First-principles data

Crystal, Space group, Case, Functional, Remark, Result
Sc4BBi2, I4/mmm, "(001) facet, 22.4 Å film", r²SCAN, -, E_surf 0.53 J/m2
Nb-Au compound NbAu2, I4/mmm, "neutral Nb-on-Au antisite defect, 27-atom cell, Nb-rich", PBEsol+SOC, -, defect formation enthalpy ΔHf -0.17 eV
B2 nickel monoaluminide, Pm-3m, "substitutional Ag impurity at the Ni site, 1 in 16", AM05, -, electronic DOS in a window of about ±0.4 eV centered on the Fermi energy 0.420 states/eV per atom
Hf-Ti-Mn-Zn compound HfTi2Mn8Zn, P3m1, -, HSE, -, electronic DOS in a window of about ±0.4 eV centered on the Fermi energy 0.663 states/eV per atom
Sr5AgZn4, P4/mmm, "(110) surface, 10.7 Å film", r²SCAN, doubtful, electronic DOS in a window of about ±0.2 eV centered on the Fermi energy 0.881 states/eV per atom
cesium chromium fluoride Cs2CrF6, -, "slab model of the (110) surface, about 13 Å thick", r²SCAN, -, ionization potential (IP) 6.55 eV
CdIn2SeTe3, P1, -, DD-RSH-CAM, -, computed maximum gap around the Fermi energy 1.826 eV; computed E_LUMO − E_HOMO 1.826 eV
scandium zinc gallium oxide ScZn3GaO6, R3m, "neutral vacant Zn site (site 3 of 3), 33-atom cell", r²SCAN, -, mean radial displacement of the defect's first coordination shell (positive outward) 0.273 Å; largest displacement of a host atom 0.329 Å